Simulation summary

r²SCAN gives La2Rh5GaB2 (P4/mbm) a real part of the dielectric function at 633 nm of 7.4 and an Im(ε) at 633 nm of 17. r²SCAN predicts that La2Zn4SnGe3 (P-4m2) has a real part of the dielectric function at 633 nm of -1.9 and an Im(ε) at 633 nm of 27. r²SCAN gives SrPt<sub>3</sub>Cu<sub>2</sub> (P6/mmm, no. 191) a real part of the dielectric function at 633 nm of -6.4 and an Im(ε) at 633 nm of 26. r2SCAN+rVV10 predicts that In2GaSe4 (I-42m) has a real part of the dielectric function at 633 nm of 5.9 and an Im(ε) at 633 nm of 0.88. r²SCAN gives Ba<sub>5</sub>LaIn<sub>6</sub> (Immm, no. 71) a real part of the dielectric function at 633 nm of -6.4 and an Im(ε) at 633 nm of 17. r²SCAN predicts that Ag<sub>2</sub>AuZn<sub>2</sub> (C2/m, no. 12) has a real part of the dielectric function at 633 nm of -17 and an Im(ε) at 633 nm of 7.8. r²SCAN gives Sc<sub>5</sub>HfAg<sub>4</sub> (P4/mmm, no. 123) a real part of the dielectric function at 633 nm of -2.8 and an Im(ε) at 633 nm of 8.7. r²SCAN predicts that CaZrCu4Al2 (P-6m2) has a real part of the dielectric function at 633 nm of 3.4 and an Im(ε) at 633 nm of 18. r²SCAN predicts that HgCd<sub>2</sub> (I4/mmm, no. 139) has a real part of the dielectric function at 633 nm of -25 and an Im(ε) at 633 nm of 22. r²SCAN predicts that VFeB4 (P6/mmm) has a real part of the dielectric function at 633 nm of -5.3 and an Im(ε) at 633 nm of 31. r²SCAN predicts that Mn2CuSb3 (P-4m2) has a real part of the dielectric function at 633 nm of -7.1 and an Im(ε) at 633 nm of 22. r²SCAN predicts that HfTiIrPd (F-43m, no. 216) has a real part of the dielectric function at 633 nm of -4.2 and an Im(ε) at 633 nm of 10. r²SCAN predicts that MgHf<sub>2</sub>ZrN (P4/mmm, no. 123) has a real part of the dielectric function at 633 nm of 2.0 and an Im(ε) at 633 nm of 19. r²SCAN gives Ca<sub>6</sub>MgGa<sub>5</sub> (Cmmm, no. 65) a real part of the dielectric function at 633 nm of -6.9 and an Im(ε) at 633 nm of 13. r²SCAN predicts that Nb2Ni2Ir (P4/mbm) has a real part of the dielectric function at 633 nm of 16 and an Im(ε) at 633 nm of 27. r²SCAN predicts that BaMg<sub>2</sub>InGe (I4mm, no. 107) has a real part of the dielectric function at 633 nm of -0.22 and an Im(ε) at 633 nm of 20. r²SCAN predicts that Mg8RhBi2 (C2/m) has a real part of the dielectric function at 633 nm of 5.0 and an Im(ε) at 633 nm of 26. r²SCAN gives PdPtAu<sub>6</sub> (P4/mmm, no. 123) a real part of the dielectric function at 633 nm of -7.1 and an Im(ε) at 633 nm of 14. r²SCAN predicts that Ca<sub>2</sub>Pt<sub>2</sub>Ga<sub>3</sub>Ge (Cm, no. 8) has a real part of the dielectric function at 633 nm of -2.2 and an Im(ε) at 633 nm of 16. r²SCAN predicts that Ba<sub>3</sub>Pt<sub>2</sub>Zn<sub>4</sub> (C2/m, no. 12) has a real part of the dielectric function at 633 nm of -6.3 and an Im(ε) at 633 nm of 12. r2SCAN+rVV10 predicts that Ba<sub>4</sub>N<sub>2</sub>F (R-3m, no. 166) has a real part of the dielectric function at 633 nm of 7.6 and an Im(ε) at 633 nm of 3.1. r²SCAN gives ordered TaW<sub>0.5</sub>Mo<sub>0.5</sub> (P4/mmm, no. 123) a real part of the dielectric function at 633 nm of -3.2 and an Im(ε) at 633 nm of 15. r²SCAN predicts that CrZnAl<sub>2</sub> (I4/mmm, no. 139) has a real part of the dielectric function at 633 nm of 13 and an Im(ε) at 633 nm of 27. r²SCAN predicts that YMg6Zn2 (P4/mmm) has a real part of the dielectric function at 633 nm of -21 and an Im(ε) at 633 nm of 23.